Q: What does HSE06 on r²SCAN geometries give for an O atom (bonded to 2 In and 1 Ga at 1.83 to 2.25 Å) in amorphous InGaZnO₄ (quenched sample no. 3, free of defects) (remark: such values missed their lab check; a learned potential made the glass)?
A: The ¹⁷O quadrupolar coupling constant C_Q is 3.58 MHz.